DFT results

bare Co(0001), surface Co atom (bonded to 9 Co, and to 2 C of the adsorbate; 0.2 Å above the adsorbate-free surface's top heavy atom) beside the adsorbed product of the step ZnEt* → Zn* + Et* (earlier: ZnEt2 dissociates at its bond to Et), coverage 1.19 per nm²
functional: r2SCAN+rVV10
remark: the product may have lower forms
shortest bond length Co-Co: 2.47 Å
longest bond length Co-Co: 2.51 Å
shortest bond length Co-C (to the adsorbate): 2.17 Å
longest bond length Co-C (to the adsorbate): 2.39 Å